When Na2Ti2O5 (sodium dititanate) (#12) is calculated with HSE, the computed direct band gap is 4.892 eV.
We ran PET-OMAD-S (machine-learned potential) on CaIrRuSi2 (I-4m2) and found that its compression modulus is 129 GPa.
We ran HSE on GaBN2 (P-4m2) and found that its volume per atom is 8.3 Å^3/atom.
When Bi2H2ClI3 (P3m1) is calculated with rVV10, the volume per atom is 26.9 Å^3/atom.
We ran MACE-MPA-0 (machine-learned potential) on PbRuTeO6 (P312) (at 5 GPa) and found that its volume per atom is 14.1 Å^3/atom.
When Cs2ThBr2I4 (C2/m) is calculated with r²SCAN+D3(BJ)-ATM+SOC, the computed band gap is 3.50 eV.
We ran HSE on Al4N3As (#25) and found that its minimum optical phonon frequency ω_min at the Γ point (imaginary modes negative) is 129.9 cm^-1.
When ordered Ge0.4Si0.6 (#160) is calculated with GFN1-xTB (tight binding), the volume per atom is 22.9 Å^3/atom.
We ran GGA-PBEsol on AlInCu2Se4 (#82) and found that its volume per atom is 22.6 Å^3/atom.
We ran GGA-PBEsol on BeMgGeSiAs4 (#82) and found that its hole effective mass (harmonic mean over directions) is 0.206 mₑ, its G_VRH is 35.98 GPa, its polycrystalline Young's modulus (Hill) is 91.74 GPa, its elastic tensor component C11 is 100.1 GPa and its elastic tensor component C12 is 50.54 GPa.
When Li2GeMoN4 (#82) (ε_biax = +1% in the (001) plane) is calculated with HSE, the computed band gap is 2.83 eV.
When VNbCaO6 (#8) is calculated with GGA-PBEsol, the formation energy from the elements is -2.81 eV per atom.
When chalcopyrite silver aluminum sulfide (ε_biax = +2.4% in the (110) plane) is calculated with r²SCAN (remark: without LO-TO splitting), the highest optical phonon frequency at Γ is 428 cm^-1.
We ran HSE on Hg5ZnTe6 (#23) (remark: doubtful: it includes the strain energy of another functional's geometry) and found that its formation energy from the elements is -0.22 eV per atom.
We ran GGA-PBEsol on ordered InP0.5As0.5 (#11) and found that its volume per atom is 27.0 Å^3/atom.
When Cd2TiO4 (C2/m) is calculated with r²SCAN (remark: without LO-TO splitting), the highest optical phonon frequency at Γ is 692 cm^-1.
We ran GGA-PBEsol on Ag2B (#58) (at the lattice parameters of Pt2B) and found that its mean density of states in a window of roughly ±0.2 eV centred on E_F is 0.482 states/eV per atom, its polarization-averaged intraband plasma energy is 7.030 eV and its ⟨ρλ⟩ (orientational average) is 7.628 10⁻¹⁶ Ω m².
When MgSc3Mn2 (P4/mmm) is calculated with GGA-PBEsol, the transverse elastic wave velocity in the polycrystal is 2.950 km s⁻¹ and the elastic Debye temperature θ_D is 372.5 K.
When Zr8RhNi3 (#89) is calculated with HSE, the mean density of states in a window of roughly ±0.4 eV centred on E_F is 0.797 states/eV per atom, the G_VRH is 12.07 GPa, the polycrystalline Young's modulus (Hill) is 35.11 GPa, the highest Γ-point phonon frequency of the simulation cell is 217.2 cm^-1, the alloy formation enthalpy from the I4/mcm parent compounds RhZr2 and NiZr2 is -4.017 meV/atom and the isotropic Poisson ratio (VRH) is 0.454.
When SiSbSe3 (#148) is calculated with HSE06+D3(BJ), the computed band gap is 1.03 eV.
When Al4AsS3 (I4/mmm) (+2.4% uniaxial strain along [001]) is calculated with r²SCAN, the ⟨ε_⊥⟩ is -0.598 %.
When Zr2As (#139) is calculated with GGA-PBEsol, the minimum optical phonon frequency ω_min at the Γ point (imaginary modes negative) is 98.40 cm^-1.
We ran GGA-PBEsol on VSrNO2 (#46) and found that its formation energy from the elements is -2.18 eV per atom.
When MgGeF4 (#38) is calculated with HSE, the computed direct band gap is 5.878 eV.
When CuCaTeF (#129) is calculated with PBEsol+SOC, the volume per atom is 18.2 Å^3/atom.
When In3AsS3 (#8) (under uniaxial strain of +4.5% in the [001] direction, other dimensions fixed) is calculated with MS-PBEl, the computed direct band gap is 0.446 eV.
We ran GW (G₀W₀@r²SCAN) on Mg2K2PSb (#99) and found that its computed direct band gap is 2.288 eV.
When AgCuCdSnSeS3 (P1) is calculated with HSE, the computed band gap is 1.12 eV.
When Rh2Cl2I3Br (P1) is calculated with r²SCAN+D3(BJ), the volume per atom is 28.6 Å^3/atom.
When Ga5BN6 (#156) is calculated with r²SCAN, the crystallographic density D_x is 5.846 g/cm^3, the mean nearest-neighbour (NN) spacing is 1.846 Å, the unit-cell parameter a is 3.098 Å, the lattice constant c is 15.16 Å and the B-site bond length averaged over the 4 nearest neighbours is 1.771 Å.
When Mg2SiO4 (magnesium orthosilicate) (#164) (+2.4% strain applied along the [1-100] axis) is calculated with r²SCAN, the unit-cell parameter a is 6.032 Å, the lattice constant c is 4.765 Å, the crystallographic density D_x is 3.165 g/cm^3, the mean nearest-neighbour (NN) spacing is 1.768 Å, the distance from oxygen to the closest atom in its first coordination shell is 1.615 Å and the distance from oxygen to the furthest atom in its first coordination sphere is 1.656 Å. As measured, unstrained Mg2SiO4 (forsterite, Pnma) has a density of 3.2 g/cm³.
We ran r²SCAN on InPd (#221) (ε_biax = +2% in the (111) plane) and found that its unit-cell parameter a is 3.293 Å, its crystallographic density D_x is 10.30 g/cm^3, its mean nearest-neighbour (NN) spacing is 2.782 Å, its distance from palladium to the closest atom in its first coordination shell is 2.782 Å, its distance from palladium to the furthest atom in its first coordination sphere is 2.874 Å and its strain perpendicular to the (111) plane is -1.648 %. As measured, unstrained InPd (CsCl type, Pm-3m) has a = 3.22 Å.